Compound	Case	Theory	Remark	Electron affinity (from the bulk band edge, mean of both faces) [eV]
free-standing (-111) slab of monoclinic (P21/c) HfO2 with 2 cation layers	bare	one-shot HSE06 on r2SCAN+rVV10 orbitals and geometries	not checked against measurements; the k-mesh can miss a band edge	2.07
T-phase (P42/nmc) ZrO2 (101) film with 5 layers of metal ions and vacuum on both sides	indexed on a 3.6 × 3.6 × 5.2 Å cell, with 3 H2O taken up on each face per 45 Å² cell	r2SCAN+rVV10	not checked against measurements; sensitive to the arrangement of H; the k-mesh can miss a band edge	1.90
a free-standing (-101) film of 8 cation layers cut from monoclinic (P21/c) Hf0.5Zr0.5O2	Hf and Zr in alternate planes, with 3 × (O replaced by 2 F) on each face per 35 Å² cell	one-shot HSE06 on r2SCAN+rVV10 orbitals and geometries	not checked against measurements; the k-mesh can miss a band edge	3.71